Calculated properties

We ran ωB97M-V/SMD//B3LYP-D4 on Ge-Si bond oxidation by H₂O₂ + NH₃ in water (SiGe, cluster model Ge(SiH₃)(OH)₂-SiH₃) (3 more explicit waters, c(etchant) = 1 mol/L, etchant preassembled, oxidation in multiple steps) (remark: this method missed its lab check) and found that its Gibbs energy of the third transition state relative to the separated reactants (Ge-O forms, O-O breaks and H transfer, 25 °C) is 47.9 kJ/mol.
We ran LC-ωPBE-D3(BJ)/SMD//B3LYP-D4 on the aqueous cleavage of the Si-Si bond of Si(SiH3)F2-SiH3 (a cluster model of silicon) by HF2⁻ (1 further explicit water, etchant at 1 mol/L, associative path) (remark: this method missed its lab check; in ωB97M-V/SMD it lies below a neighboring minimum, so is no barrier from that side; with so few waters the separated reactants lie too high, so the etchant seems too reactive) and found that its ΔG(separated reactants → TS3, 25 °C) for Si–F formation coupled with 2 H transfers is 70.4 kJ/mol.